| Compound | System | Theory | Remark | Spin population summed over all As atoms [electrons] | Spin population summed over all Ga atoms [electrons] | Spin population summed over all H atoms [electrons] | Spin population summed over all Se atoms [electrons] |
|---|---|---|---|---|---|---|---|
| gallium(III) arsenide | selenium atom occupying an arsenic lattice site neighboring an interstitial hydrogen atom, charge +1, spin 1/2, about C3v symmetry | PBEsol on HSE06 geometries | this charge is never the stable one | 0.24 | 0.25 | 0.20 | 0.31 |